formula; space group; case; method; result; expt.
RuBeSi; #43; -; PBE; "ρ_calc 6.75 g/cm3; energy relative to the most stable decomposition products -135 meV atom⁻¹; E_coh per atom 5.64 eV atom⁻¹"; -
Li3Fe2O5; #9; -; r2SCAN+U; "ρ_calc 3.49 g/cm3; energy relative to the most stable decomposition products 21 meV atom⁻¹"; -
La2TcO5; C2/c; -; r²SCAN; "ρ_calc 6.50 g/cm3; energy relative to the most stable decomposition products 64 meV atom⁻¹; E_coh per atom 6.49 eV atom⁻¹"; -
TiHg; #129; NSP calculation; r²SCAN; "ρ_calc 10.86 g/cm3; E_coh per atom 2.61 eV atom⁻¹; electronic DOS g(E_F) 0.71 per eV per atom"; -
Cs3K3Gd2Cl12; #1; -; r2SCAN+rVV10; "ρ_calc 3.13 g/cm3; energy relative to the most stable decomposition products 16 meV atom⁻¹; E_coh per atom 3.98 eV atom⁻¹"; -
Rb2TcOF4; #36; -; r²SCAN; "ρ_calc 3.73 g/cm3; energy relative to the most stable decomposition products 134 meV atom⁻¹; E_coh per atom 4.29 eV atom⁻¹"; -
Fr2GeH6; #225; -; r²SCAN; "ρ_calc 5.12 g/cm3; energy relative to the most stable decomposition products 45 meV atom⁻¹"; -
HgZn(SCN)4; #82; -; r²SCAN; "ρ_calc 2.91 g/cm3; energy relative to the most stable decomposition products 273 meV atom⁻¹; E_coh per atom 4.43 eV atom⁻¹"; -
ZnMnFeF6; C2/m; -; PBE; "ρ_calc 4.20 g/cm3; energy relative to the most stable decomposition products 22 meV atom⁻¹; E_coh per atom 4.05 eV atom⁻¹"; -
Ca2MgSn; #225; -; r²SCAN; "ρ_calc 3.26 g/cm3; energy relative to the most stable decomposition products 106 meV atom⁻¹; E_coh per atom 2.76 eV atom⁻¹; electronic DOS g(E_F) 0.36 per eV per atom"; -
K2S2O7; #5; -; PBE; "ρ_calc 2.16 g/cm3; energy relative to the most stable decomposition products 30 meV atom⁻¹; E_coh per atom 4.33 eV atom⁻¹"; K2S2O7 (C2/c): density = 2.512 g/cm³ (298 K)
K2AgF6; #139; -; r²SCAN; "ρ_calc 3.52 g/cm3; E_coh per atom 3.09 eV atom⁻¹"; -
SnWO4; #63; -; r2SCAN+U; "ρ_calc 5.50 g/cm3; energy relative to the most stable decomposition products 164 meV atom⁻¹"; -
LiNdS2; #6; -; r²SCAN; "ρ_calc 3.92 g/cm3; energy relative to the most stable decomposition products 74 meV atom⁻¹"; -
chalcopyrite TlCuS2; I-42d; -; r²SCAN; "ρ_calc 6.19 g/cm3; energy relative to the most stable decomposition products 1 meV atom⁻¹; E_coh per atom 3.29 eV atom⁻¹; electronic DOS g(E_F) 0.02 per eV per atom"; density = 6.07 g/cm³ (chalcopyrite)
BaCu5Sb3; #63; -; r²SCAN; "ρ_calc 7.46 g/cm3; energy relative to the most stable decomposition products 48 meV atom⁻¹; E_coh per atom 3.50 eV atom⁻¹; electronic DOS g(E_F) 0.34 per eV per atom"; -